First-principles data

Within r²SCAN+rVV10, the reaction Si-H* + VO(OiPr)3 → Si-VO(OiPr)2* + iPrOH (ligand exchange on a hydrogen-ended surface) on Si(100)-(2×1), with one H on each dimer atom (1.18 nm² cell) (remark: crowded by its periodic images) is found to have a H-O distance at the transition state (a bond that the reaction forms) of 1.08 Å, a V-Si distance at the transition state (a bond that the reaction forms) of 3.31 Å, a Si-H distance at the transition state (a bond that the reaction breaks) of 2.01 Å, a V-O distance at the transition state (a bond that the reaction breaks) of 1.95 Å and a lower bound on the transition state's imaginary frequency of 294 cm-1.

Within r²SCAN+rVV10, the reaction OMe* + H* → MeOH (ligand's removal by adsorbed hydrogen; following MeOH → OMe* + H*) on Co(0001) clean surface (A = 0.84 nm² per surface cell) is found to have a H-O distance at the transition state (a bond that the reaction forms) of 1.22 Å, a H-Co distance at the transition state (a bond that the reaction breaks, shortest of 3) of 1.89 Å, a H-Co distance at the transition state (a bond that the reaction breaks, longest of 3) of 3.97 Å, a O-Co distance at the transition state (a bond that the reaction breaks, shortest of 3) of 2.15 Å, a O-Co distance at the transition state (a bond that the reaction breaks, longest of 3) of 2.17 Å and a lower bound on the transition state's imaginary frequency of 1157 cm-1.